First-principles data

Crystal  Symmetry  Case  Theory  Result  observed
CeFeGe2  P21/m  -  DFT (r2SCAN)  density 7.26 g/cm³; energy above competing phases 33 meV/atom; cohesive energy 4.61 eV/atom; states at Fermi level 0.54 per eV per atom  -
tetragonal Ti<sub>2</sub>HSe  P4/nmm  -  r2SCAN+rVV10  density 5.22 g/cm³; energy above competing phases 56 meV/atom; cohesive energy 4.56 eV/atom; states at Fermi level 0.33 per eV per atom  -
trigonal ScZrInB<sub>3</sub>  P-3m1  -  DFT (r2SCAN)  density 5.88 g/cm³; cohesive energy 5.86 eV/atom; states at Fermi level 0.515 per eV per atom  -
orthorhombic Zr<sub>5</sub>ZnSn<sub>3</sub>  Cmcm  -  DFT (r2SCAN)  density 7.47 g/cm³; energy above competing phases 150 meV/atom; cohesive energy 4.91 eV/atom; states at Fermi level 0.75 per eV per atom  -
LaPdGa  Pnma  -  DFT (r2SCAN)  density 8.03 g/cm³; energy above competing phases -27 meV/atom; cohesive energy 4.51 eV/atom; states at Fermi level 0.42 per eV per atom  -
tetragonal BaTa<sub>26</sub>W<sub>20</sub>As<sub>4</sub>  P4/mmm  -  r2SCAN+rVV10  density 16.30 g/cm³; energy above competing phases 26 meV/atom; cohesive energy 8.04 eV/atom; states at Fermi level 0.59 per eV per atom  -
monoclinic LaAcCoAlO<sub>6</sub>  P2<sub>1</sub>/m  non-spin-polarized  DFT (r2SCAN)  density 8.14 g/cm³; cohesive energy 6.36 eV/atom  -
monoclinic BaSi<sub>2</sub>O<sub>5</sub>  P2<sub>1</sub>/c  -  DFT (r2SCAN)  density 3.88 g/cm³; energy above competing phases 43 meV/atom; cohesive energy 6.33 eV/atom  BaSi2O5 (sanbornite (β), Pnma): density 3.774 g/cm³ (X-ray density)
orthorhombic TmPt<sub>4</sub>  Imma  -  DFT (r2SCAN)  density 18.85 g/cm³; energy above competing phases 33 meV/atom; states at Fermi level 0.63 per eV per atom  -
CaMgSiS4  Pnma  -  DFT (r2SCAN)  density 2.32 g/cm³; energy above competing phases -5 meV/atom; cohesive energy 4.45 eV/atom  -
rhombohedral KW<sub>3</sub>Te<sub>3</sub>  R-3  -  r2SCAN+rVV10  density 8.67 g/cm³; energy above competing phases 309 meV/atom; cohesive energy 4.87 eV/atom  -
monoclinic MgNiPt<sub>4</sub>Zn<sub>4</sub>  P2<sub>1</sub>/m  -  DFT (r2SCAN)  density 13.40 g/cm³; energy above competing phases 22 meV/atom; cohesive energy 4.10 eV/atom; states at Fermi level 0.24 per eV per atom  -
trigonal Li<sub>3</sub>Ti<sub>3</sub>Mo<sub>4</sub>Si<sub>4</sub>N<sub>16</sub>  P-3m1  -  DFT (r2SCAN)  density 4.89 g/cm³; energy above competing phases 48 meV/atom; cohesive energy 5.69 eV/atom; states at Fermi level 0.16 per eV per atom  -
CsY16Ni14Bi14Te4  Pm  -  r2SCAN+rVV10  density 7.81 g/cm³; energy above competing phases 36 meV/atom; cohesive energy 4.63 eV/atom; states at Fermi level 0.07 per eV per atom  -
monoclinic Hg<sub>2</sub>SO<sub>4</sub>  P2/c  -  DFT (r2SCAN)  density 6.98 g/cm³; energy above competing phases -78 meV/atom; cohesive energy 3.23 eV/atom  -
rhombohedral Si<sub>2</sub>O<sub>3</sub>Cl<sub>2</sub>  R-3  -  r2SCAN+rVV10  density 2.18 g/cm³; energy above competing phases 15 meV/atom; cohesive energy 5.46 eV/atom  -